## FeOCl-type HfNCl
optB88-vdW results
formation energy: -2.2 eV per atom

## MnCoSn2O6 in R3, #146
PBE results
remark: not the ground state; doubtful: it includes the strain energy of another functional's geometry
formation energy: -1.3 eV per atom

## ScInSi2O7 in C2, #5
PBE results
formation energy: -2.7 eV per atom

## MgZn3F8 in Immm, #71
SevenNet-l3i5 (machine-learned potential) results
formation energy: -2.7 eV per atom